free-standing ZrO2 slab (parent phase: polar orthorhombic Pca21, orientation: (111), cation layers: 10), polar axis along c, 4 H2O adsorbed on each surface and 1 H⁺ transferred from the positive to the negative surface per 46 Å² cell | r²SCAN+rVV10 (remark: the same calculation in HSE06 missed its lab check; some molecules are loosely bound and turn easily; sensitive to the arrangement of H; the k-mesh can miss a band edge) | IE from the bulk valence band edge (P⁺ face) 6.35 eV | ionisation energy from the bulk band edge (polarisation's negative face) 5.30 eV
Pmn21-HfO2 (polar orthorhombic) as a freestanding (100) slab 5 cation layers thick, clean slab, indexed to a 3.4 × 5.1 × 3.8 Å bulk cell | HSE06 on r²SCAN+rVV10 geometries (remark: not checked against measurements; the k-mesh can miss a band edge) | ionisation energy I (mean of top and bottom faces) 6.12 eV | electron affinity E_vac − EC (avg. of both sides) 1.75 eV | computed energy band gap (counting any surface states) 4.37 eV
isolated slab with 8 metal-atom layers built from bulk P42/nmc Hf0.5Zr0.5O2 in the (112) orientation, indices for lattice parameters 3.6, 3.6 and 5.2 Å, cation planes alternately Hf and Zr, ε_biaxial = +1.5%, pristine surfaces | r²SCAN+rVV10 (remark: not checked against measurements; it may have no barrier to the lower form; only metastable; the k-mesh can miss a band edge) | ionisation energy I (mean of top and bottom faces) 6.25 eV | electron affinity E_vac − EC (avg. of both sides) 2.42 eV | computed energy band gap (counting any surface states) 3.84 eV
a free-standing (100) film of 4 cation layers cut from rock salt (Fm-3m) AlN, bare | HSE06 on r²SCAN+rVV10 geometries (remark: not checked against measurements; the k-mesh can miss a band edge) | ionisation energy I (mean of top and bottom faces) 5.44 eV | electron affinity E_vac − EC (avg. of both sides) 1.08 eV | computed energy band gap (counting any surface states) 4.36 eV